Computed values

* B-Ta2O5 in C2/c, Pt on Ta's site: HSE06 (remark: spin-orbit coupling matters here, and is left out; less sure for a partly filled d or f shell; a charge may not be stable; the host's gap is unsure) E(-1/-2) - E_VBM 3.64 eV, E_CBM - E(-1/-2) 1.12 eV, E(-2/-3) - E_VBM 3.77 eV, E_CBM - E(-2/-3) 0.99 eV